{"formula": "RhGe (rhodium germanide)", "sg": "Pnma, no. 62", "xc": "r2SCAN", "density of states N(E) averaged over approximately EF ± 0.2 eV [states/eV per atom]": 0.424}
{"formula": "La₂NiSb (lanthanum nickel antimonide)", "sg": "Pnma, no. 62", "case": "(010) surface, d_slab = 11.2 Å", "xc": "r2SCAN", "density of states N(E) averaged over approximately EF ± 0.2 eV [states/eV per atom]": 0.800}
{"formula": "Rh5Zn4Si", "sg": "P4/mmm", "case": "(101) surface, 11.6 Å film", "xc": "r2SCAN", "density of states N(E) averaged over approximately EF ± 0.2 eV [states/eV per atom]": 0.482}
{"formula": "HfB (hafnium boride)", "sg": "Cmcm, no. 63", "case": "(001) surface, d_slab = 9.6 Å", "xc": "PBEsol", "density of states N(E) averaged over approximately EF ± 0.2 eV [states/eV per atom]": 0.723}
{"formula": "TiSnSb (titanium tin antimonide)", "sg": "Fddd, no. 70", "case": "(100) surface, d_slab = 8.2 Å", "xc": "r²SCAN+D3(BJ)-ATM", "density of states N(E) averaged over approximately EF ± 0.2 eV [states/eV per atom]": 0.723}
{"formula": "Ni₂SnSb (nickel tin antimonide)", "sg": "P6̄m2, no. 187", "xc": "HSE06", "density of states N(E) averaged over approximately EF ± 0.2 eV [states/eV per atom]": 0.372, "mean Fermi velocity ⟨vF⟩ [10⁵ m/s]": 8.747}
{"formula": "Au₅Ag₄Ge (gold silver germanide)", "sg": "P4/mmm, no. 123", "case": "(101) surface, d_slab = 5.7 Å", "xc": "r²SCAN+SOC", "density of states N(E) averaged over approximately EF ± 0.2 eV [states/eV per atom]": 0.265}
{"formula": "intermetallic NbPd₂", "case": "thin film exposing the (010) face, thickness ≈ 10 Å, Ni substituted for the outermost Pd", "xc": "r2SCAN", "density of states N(E) averaged over approximately EF ± 0.2 eV [states/eV per atom]": 0.966}